A neutral zinc self-interstitial in mercury zinc sulfide (HgZn4S5) (space group I-4) (40-atom cell) was studied in HSE06, where its calculated widest DOS gap near the Fermi level E_F equals 1.411 eV and its calculated energy of the lowest unoccupied state relative to the highest occupied state equals 1.363 eV.

The (100) surface of calcium cobalt silicide (CaCoSi) (space group P4/nmm) (9.7 Å film) was studied in PBEsol, where its density of states N(E) averaged over approximately E_F ± 0.2 eV equals 0.792 states/eV per atom.

Within r2SCAN, the (0001) surface of EuCd2Sb2 (space group P-3m1) (14.9 Å film) is found to have a specific surface energy of 0.40 J m⁻².

A neutral oxygen-site vacancy in BaP2O4H4 (space group Ccce) (44-atom cell, from the pure elements) was studied in PBEsol (remark: doubtful: it includes the strain energy of another functional's geometry), where its E_form equals 4.25 eV.